Simulation summary

Q: What does transition-state theory on rev-vdW-DF2//r2SCAN+rVV10 give for H2O adsorbed on a full inhibitor layer of acetic acid (bound by AcOH + OH* → C2H3O2* + H2O; 6.7 per nm²) on a-HfO2 (6.7 OH/nm²) (1.19 nm² cell) (remark: r2SCAN+rVV10 missed its lab check on layers' densities and losses; one patch of a glass that a learned potential made)?
A: The Arrhenius activation energy Ea,des for desorption of the intact molecule, T = 250 °C is 0.45 eV, the log10 k_des (k_des in s⁻¹) for desorption of the intact molecule at 150 °C is 10.6, the log10 k_des (k_des in s⁻¹) for desorption of the intact molecule at 250 °C is 11.6, the log10 k_des (k_des in s⁻¹) for desorption of the intact molecule at 350 °C is 12.3 and the log10 k_des (k_des in s⁻¹) for desorption of the intact molecule at 450 °C is 12.8.